First-principles data

Within r²SCAN + SOC, electron carriers in tetragonal Au₂BaO₄ (space group I4₁/a) (remark: The electrons are so heavy that they may hop rather than move in bands, which the calculation assumes) is found to have a maximum PF/τ at 300 K of 9.7 ×10¹⁰ W/(m K² s), a maximum PF/τ at 600 K of 13 ×10¹⁰ W/(m K² s) and a maximum PF/τ at 900 K of 14 ×10¹⁰ W/(m K² s).
Within r²SCAN + SOC, electron carriers in cubic C (space group Fd3̄m) is found to have a Seebeck coefficient (1e+18 cm⁻³ doping, 300 K) of -556 μV/K, a Seebeck coefficient (1e+19 cm⁻³ doping, 300 K) of -359 μV/K, a Seebeck coefficient (1e+20 cm⁻³ doping, 300 K) of -173 μV/K and a Seebeck coefficient (1e+21 cm⁻³ doping, 300 K) of -49 μV/K.
Cu3Au-type MnPt₃ (600 K) was studied in DFT (r2SCAN) (remark: metallic, and in good metals electrons carry most of the heat; by PBEsol, their part is 95 W/(m K) at 300 K; the lattice part leaves out scattering by electrons, so may be too high), where its κL equals 3.3 W/m-K, its κ_lat without phonon-isotope scattering equals 3.3 W/m-K, its κ_lat (grain size 100 nm) equals 2.6 W/m-K, its phonon thermal diffusivity equals 1.2 mm²/s, its CV per unit volume equals 2.74 MJ/(m³ K) and its heat-capacity-weighted mean anharmonic linewidth relative to frequency (%) equals 3.2.
Within DFT (r2SCAN), monoclinic BaCaN₄ (space group C2) (remark: without LO-TO splitting) is found to have an ω_max(Γ) of 1535 cm-1.
Within DFT (r2SCAN), rhombohedral O₁₂S₃TiZn (space group R3c) is found to have an optical dielectric constant of 3.16, an ε_ionic of 10.0, a RI of 1.78, an optical anisotropy Δn of 0.026, a sub-gap reflectivity R of 0.078 and an electronic polarizability αe of 23.0 Å³ per formula unit.
Within r²SCAN + SOC, p-type carriers in monoclinic AgAsS₃Zn (space group Cc) is found to have a Seebeck coefficient (1e+18 cm⁻³ doping, 600 K) of 710 μV/K, a Seebeck coefficient (1e+19 cm⁻³ doping, 600 K) of 512 μV/K, a Seebeck coefficient (1e+20 cm⁻³ doping, 600 K) of 316 μV/K and a Seebeck coefficient (1e+21 cm⁻³ doping, 600 K) of 136 μV/K.
Electron carriers in orthorhombic In₄PbSr₃ (space group Cmcm) was studied in r²SCAN + SOC (remark: The undoped crystal's own electrons and holes change the coefficient by 10 μV/K or more up to 10²¹ per cm³ at 300 K, up to 10²¹ at 600 K and up to 10²¹ at 900 K, and the second set's often at heavier doping and lower temperature too. Those values, of which some even have their sign reversed, hang on the overlap, and on giving electrons and holes the same relaxation time. r2SCAN can close a real gap. HSE06 gives these bands no gap), where its Seebeck coefficient (1e+18 cm⁻³ doping, 900 K) equals 5 μV/K, its Seebeck coefficient (1e+19 cm⁻³ doping, 900 K) equals 5 μV/K, its Seebeck coefficient (1e+20 cm⁻³ doping, 900 K) equals 2 μV/K and its Seebeck coefficient (1e+21 cm⁻³ doping, 900 K) equals -18 μV/K.
Within r²SCAN + SOC, p-type carriers in orthorhombic GeMgSr (space group Pnma) (remark: The undoped crystal's own electrons and holes change the coefficient by 10 μV/K or more up to 10¹⁹ per cm³ at 600 K and up to 10²⁰ at 900 K, and the second set's often at heavier doping and lower temperature too. Those values, of which some even have their sign reversed, hang on the gap, and on giving electrons and holes the same relaxation time. r2SCAN usually makes a gap too narrow. HSE06 gives these bands a gap of 0.35 eV) is found to have a highest power factor normalised by the relaxation time at 300 K with a Seebeck coefficient of magnitude no less than 100 microvolts per K of 4.8 ×10¹⁰ W/(m K² s) and a highest power factor normalised by the relaxation time at 600 K with a Seebeck coefficient of magnitude no less than 100 microvolts per K of 18 ×10¹⁰ W/(m K² s).
monoclinic IrO₆Sr₂Ti (space group C2/m) was studied in DFT (r2SCAN), where its vib. free energy (50 K) equals 58 meV/atom, its vib. free energy (100 K) equals 56 meV/atom, its vib. free energy (200 K) equals 45 meV/atom, its vib. free energy (298 K) equals 26 meV/atom, its vib. free energy (600 K) equals -70 meV/atom and its vib. free energy (1000 K) equals -254 meV/atom.
Within r²SCAN + SOC, rhombohedral KPt₂Se₃ (space group R3̄m) (remark: The undoped crystal's own electrons and holes change the coefficient by 10 μV/K or more up to 10¹⁹ per cm³ at 900 K, and the second set's often at heavier doping and lower temperature too. Those values, of which some even have their sign reversed, hang on the gap, and on giving electrons and holes the same relaxation time. r2SCAN usually makes a gap too narrow. HSE06 gives these bands a gap of 1.44 eV) is found to have a σ/τ at zero doping and T = 600 K of 0.0017 ×10¹⁸ per Ω m s and a σ/τ at zero doping and T = 900 K of 0.058 ×10¹⁸ per Ω m s.
YCuO3 (space group Pbcm) (at 300 K) was studied in DFT (r2SCAN), where its 3rd-order/2nd-order force ratio in percent for thermal displacements with classical statistics equals 15, its percentage contribution of four-phonon processes to the scattering of heat-carrying phonons equals 4 and its percentage of lattice thermal conductivity from wave-like tunnelling equals 3.
GeNb2O6 (space group C2/c) was studied in DFT (r2SCAN), where its Nb–O nearest-neighbor distance equals 1.83 Å and its Ge–O nearest-neighbor distance equals 1.92 Å.
Within r²SCAN and r²SCAN+rVV10, monoclinic GeSe₃Sr (space group C2/m) is found to have a highest LO frequency of the IR-active modes of 339 cm-1.
Within r²SCAN+U and HSE06, MgFeTi4O10 (space group Amm2) is found to have a single-crystal elastic constant C44 of 52.5 GPa, a single-crystal elastic constant C55 of 71.5 GPa and a single-crystal elastic constant C66 of 74.5 GPa.
cubic MoO₇P₂ (space group Pa3̄) was studied in r²SCAN+U, where its B equals 119 GPa.
orthorhombic Ba₂MnSe₂Te (space group Pnma) (300 K) was studied in r²SCAN+rVV10, where its phonon frequency below which 50% of the heat is carried for a grain size of 100 nm equals 43 cm-1 and its phonon frequency below which 90% of the heat is carried for a grain size of 100 nm equals 88 cm-1.